First-principles data

[MS0] hexagonal ordered AgIn0.5Ga0.5O2 [P-6m2] (remark: doubtful: it includes the strain energy of another functional's geometry): E_f = -1.2 eV atom⁻¹
[vdW-DF3-opt2] tetragonal AlMg2NaS4 [I-42m]: E_f = -1.4 eV atom⁻¹
[PET-MAD-S 1.6 (machine-learned potential)] orthorhombic Cd3Se2Te [Imm2]: E_f = -0.7 eV atom⁻¹
[DFT (PBEsol)] monoclinic BAl3N2As2 [Cm]: E_f = -0.5 eV atom⁻¹
[TM] monoclinic ZnCaK2STe2 [Cm] (remark: doubtful: it includes the strain energy of another functional's geometry): E_f = -1.1 eV atom⁻¹
[HSE06 hybrid DFT] orthorhombic In2AuCa [Cmcm]: E_f = -0.6 eV atom⁻¹
[r2SCAN meta-GGA] MgPtIn [I4mm]: E_f = -0.6 eV atom⁻¹
[rVV10] monoclinic Ag3Au2 [C2/m] (remark: doubtful: it includes the strain energy of another functional's geometry): E_f = 0.0 eV atom⁻¹
[DFT-LDA] ZrWB4 [Immm]: E_f = -0.6 eV atom⁻¹
[rSCAN] MgTi2C [R3m] (remark: doubtful: it includes the strain energy of another functional's geometry): E_f = -0.6 eV atom⁻¹
[WC] tetragonal Ag2MgSiS4 [I-4]: E_f = -0.7 eV atom⁻¹
[DFT-LDA] Ti2PdN [R-3m]: E_f = -1.4 eV atom⁻¹
[rSCAN] tetragonal ZrVCN [I4_1md] (remark: doubtful: it includes the strain energy of another functional's geometry): E_f = -1.1 eV atom⁻¹
[PET-OMat-S (machine-learned potential)] rhombohedral SbAl3BAs5 [R3m]: E_f = -0.1 eV atom⁻¹
[rev-vdW-DF2] monoclinic InZnTlI2Br4 [C2]: E_f = -1.0 eV atom⁻¹
[HSE06 hybrid DFT] monoclinic Bi2SO6 [C2/c] (remark: doubtful: it includes the strain energy of another functional's geometry): E_f = -1.3 eV atom⁻¹